| Crystal | System | Theory | Remark | Result |
|---|---|---|---|---|
| interstitial H at the 52.2° Σ75 asymmetric GB in bcc Mo with (3 -4 0)/(2 -11 10) planes | site ranked 190 of 210 from the most stable by a learned potential, 0.67 solute atoms per nm² | LAK + Landauer transport | the same calculation in r2SCAN missed its lab check on pure metals' clean boundaries | segregation-induced change in GB specific resistance 0.004 fΩ m²; area-specific resistance 1.00 fΩ m²; average electron reflection coefficient, incident from the (3 -4 0) grain 53.6 %; average electron reflection coefficient, incident from the (2 -11 10) grain 52.9 %; Landauer conductance per unit area 0.5311 ×10¹⁵ S/m² |
| H at the Σ9 (114)[1-10] symmetric tilt grain boundary in bcc W | interstitial, 1.17 solute atoms per nm² | PBEsol + Landauer transport | the same calculation in r2SCAN missed its lab check on pure metals' clean boundaries; may not be converged | segregation-induced change in GB specific resistance -0.010 fΩ m²; area-specific resistance 1.21 fΩ m²; average probability of electron reflection 53.6 %; Landauer conductance per unit area 0.4418 ×10¹⁵ S/m² |
| Mo at the Σ9 symmetric tilt GB in fcc Ir with boundary plane (114) and tilt axis [1-10] | substituting for Ir, 3.19 solute atoms per nm² | LAK + Landauer transport | the same calculation in r2SCAN missed its lab check on pure metals' clean boundaries; a lower structure may exist; may not be converged | segregation-induced change in GB specific resistance 0.154 fΩ m²; area-specific resistance 0.724 fΩ m²; average probability of electron reflection 59.4 %; Landauer conductance per unit area 0.8208 ×10¹⁵ S/m² |
| RuAl bicrystal (CsCl structure type) with Al atoms replaced by Co at its Σ9 (221)[1-10] symmetric tilt boundary | 1.25 solute atoms per nm² | LDA + Landauer transport | the same calculation in r2SCAN missed its lab check on pure metals' clean boundaries; what a magnetic solute adds depends strongly on the functional; the functionals differ on the solute's moment; may not be converged | segregation-induced change in GB specific resistance 0.196 fΩ m²; area-specific resistance 1.01 fΩ m²; average probability of electron reflection 58.2 %; Landauer conductance per unit area 0.5754 ×10¹⁵ S/m² |
| W substituting for Al at the Σ3 (111)[1-10] symmetric tilt grain boundary in CsCl-type NiAl | 3.52 solute atoms per nm² | LAK + Landauer transport | the same calculation in r2SCAN missed its lab check on pure metals' clean boundaries; may not be converged | segregation-induced change in GB specific resistance 0.587 fΩ m²; area-specific resistance 1.30 fΩ m²; average probability of electron reflection 58.5 %; Landauer conductance per unit area 0.4480 ×10¹⁵ S/m² |
| Mg substituting for Cu at the Σ5 (310)[001] symmetric tilt grain boundary in θ-CuAl2 | 1.1 solute atoms per nm² | PBEsol + Landauer transport | the same calculation in r2SCAN missed its lab check on pure metals' clean boundaries; may include another fault beside the boundary; may not be converged | segregation-induced change in GB specific resistance 0.078 fΩ m²; area-specific resistance 0.525 fΩ m²; average probability of electron reflection 33.4 %; Landauer conductance per unit area 0.6367 ×10¹⁵ S/m² |
| S at the hcp Ru Σ7(0001) twist boundary | substituting for Ru, 2.26 solute atoms per nm² | r2SCAN + Landauer transport | this method missed its lab check on pure metals' clean boundaries; the solute changed the boundary's structure; may not be converged | segregation-induced change in GB specific resistance 0.024 fΩ m²; area-specific resistance 0.651 fΩ m²; average probability of electron reflection 52.3 %; Landauer conductance per unit area 0.8040 ×10¹⁵ S/m² |
| W substituting for Ni at the (101) twin boundary in MnP-type NiSi | 0.99 solute atoms per nm² | r2SCAN + Landauer transport | this method missed its lab check on pure metals' clean boundaries; a lower structure may exist; may not be converged | segregation-induced change in GB specific resistance 0.32 fΩ m²; area-specific resistance 2.00 fΩ m²; average probability of electron reflection 55.5 %; Landauer conductance per unit area 0.2778 ×10¹⁵ S/m² |